an excess W atom in a SiC:H dielectric with 42% H (q = 0, average of the lowest-energy sites of the cells) was studied in r2SCAN (remark: this method missed its lab check; the glass is a bond-switching model), where its d_min(W–X), X = any neighbouring atom equals 1.69 Å.